Simulation summary

ordered Al0.75Ga0.25Sb0.75As0.25 (R3m, rhombohedral) | DFT-LDA | ΔH_f: -0.20 eV per atom
SrGeV2O8 (C2/m, monoclinic) | OFR2 (remark: doubtful: it includes the strain energy of another functional's geometry) | ΔH_f: -2.45 eV per atom
RhNi5Cu6 (P2/m, monoclinic) | HSE (remark: doubtful: it includes the strain energy of another functional's geometry) | ΔH_f: 0.03 eV per atom
TiSn4S5Se5 (Cm), sheet, 1 layer | r²SCAN+rVV10 | ΔH_f: -0.61 eV per atom
Y8Zn2In (C2/m, monoclinic) | HSE (remark: doubtful: it includes the strain energy of another functional's geometry) | ΔH_f: -0.26 eV per atom
Sr2Cu3O5 (Cmmm) | r²SCAN-L (remark: doubtful: it includes the strain energy of another functional's geometry) | ΔH_f: -1.66 eV per atom
Rh4Co5 (I4/mmm, tetragonal) | GGA-PBEsol | ΔH_f: 0.08 eV per atom
NbMoS2Se2 (Cm, monoclinic), 2D form, number of layers: 1 | HSE06+D3(BJ) (remark: doubtful: it includes the strain energy of another functional's geometry) | ΔH_f: -0.82 eV per atom
NaSO2Br (P21/m, monoclinic) | r²SCAN (remark: doubtful: it relaxed to a cell whose proportions differ from the given one's by over 8%) | ΔH_f: -1.39 eV per atom
Mg3Y3PdCu2 (P-62m, hexagonal) | GGA-PBEsol | ΔH_f: -0.34 eV per atom
CaMgP (I4/mmm, tetragonal) | DFT-LDA | ΔH_f: -0.94 eV per atom
Cu2SiS3 (Fdd2, orthorhombic) | MACE-MPA-0 (machine-learned potential) | ΔH_f: -0.45 eV per atom
YbNi2B2C (I4/mmm, tetragonal) | r²SCAN | ΔH_f: -0.53 eV per atom
Hf5ZrCoIn2 (Amm2, orthorhombic) | r²SCAN | ΔH_f: -0.25 eV per atom
Pt4Au5 (I4/mmm, tetragonal) | AM05 (remark: doubtful: it includes the strain energy of another functional's geometry) | ΔH_f: 0.08 eV per atom
HfSeHBr (R3m, rhombohedral), 2D form, number of layers: 1 | HSE06+D3(BJ) (remark: doubtful: it includes the strain energy of another functional's geometry) | ΔH_f: -1.25 eV per atom